Computed values

diamond cubic Si in Fd-3m, As on Si's site next to interstitial C, charge 0, spin 1/2, about Cs symmetry, nucleus: Si with 3 Si at 2.31 to 2.37 Å and 1 As at 2.34 Å, 3.36 Å from the atom with the most spin, mean of 2 alike by HSE (remark: sensitive to the k-mesh) -> atomic spin population (Voronoi partitioning) 0.039 electrons, s contribution to the site's PAW-sphere spin magnetisation 0.004 electrons, local p-channel spin population (PAW-sphere projection) 0.017 electrons